Calculated properties

[HSE06 ΔSCF] amorphous Al2O3 on amorphous Si3N4, N atom (bonded to 4 Si at 1.82 to 1.94 Å; 4.4 Å into the amorphous Si3N4 from the interface) in a stack (remark: atoms' shifts narrowly missed their lab check; one small model of the interface): core-level N 1s binding-energy shift (relative to the mean line inside the amorphous Si3N4) = 0.79 eV